Calculated properties

V_O defect in the vicinity of the interface between HfO2/SiO2 and Si0.75Ge0.25(001) coherently strained to Si, 0.3 Å into the Si0.75Ge0.25 from interface 1, the upper (001) face of Si0.75Ge0.25 against SiO2, total charge 0, reaction: Si-Si + H2S → Si-SH + H-Si; HSE06 (remark: one path at one site in one model; an end point may not be fully relaxed; more than one step, with one saddle converged; not checked against measurements); energy of the transition state relative to the neutral site alone and H2S in the gas: 1.29 eV